DFT results

Task: estimate the r2SCAN+rVV10 result for KAg$_2$TaSe$_4$ in Ama2.
Answer: electrons per atom (filled shells, K 3p) 6.0, band centre from the valence band top (filled shells, K 3p) -14.18 eV, electrons per atom (filled shells, Ag 4d) 9.7, band centre from the valence band top (filled shells, Ag 4d) -3.87 eV, electrons per atom (filled shells, Ta 5d) 3.9 and electrons per atom (filled shells, Se 4p) 4.6

Task: estimate the DFT (r2SCAN) result for Zr$_2$N in I4$_1$/amd.
Answer: states at the Fermi level 0.41 per eV per atom